Simulation summary

Compound  Case  Theory  Remark  ¹¹⁵In HFC tensor principal value closest to zero [MHz]  A(¹¹⁵In) principal value (second largest in magnitude) [MHz]  Largest-magnitude principal value of the ¹¹⁵In hyperfine tensor [MHz]
bixbyite In2O3  pair made of tin substituting for indium and nitrogen substituting for oxygen, charge +1, spin 1/2, on the In site with 6 O at a mean 2.18 Å, about C1 symmetry, nucleus: In with 5 O at 2.13 to 2.33 Å and 1 N at 2.22 Å, 2.22 Å from the atom with the most spin  HSE06 hybrid DFT  the isotropic part lacks core polarization  -139  -140  -149